Calculated properties

baddeleyite-type HfO$_{2}$, iron on the hafnium site, net spin 5 μB at charge -1 and 4 μB at charge -2 by HISS (remark: from an extrapolated curve; such barriers missed their lab check, and real ones can be far lower) → classical capture barrier from the configuration-coordinate curves (electron capture at charge -1) 0.73 eV
β-Si3N4 (P63/m), interstitial Fe, net spin 3 μB at charge +1 and 2 μB at charge 0 by HSE06 (remark: such barriers missed their lab check, and real ones can be far lower) → classical capture barrier from the configuration-coordinate curves (electron capture at charge +1) 0.17 eV, Marcus capture barrier (electron capture at charge +1) 0.14 eV
wurtzite GaN (P6$_{3}$mc, #186), potassium on the gallium site, net spin 0 μB at charge +2 and 1 μB at charge +1 by r²SCAN (remark: the spin is unsure; may be a broken-symmetry spin state; one charge would lose its carrier to a band; such barriers missed their lab check, and real ones can be far lower) → classical capture barrier from the configuration-coordinate curves (hole capture at charge +1) 0.19 eV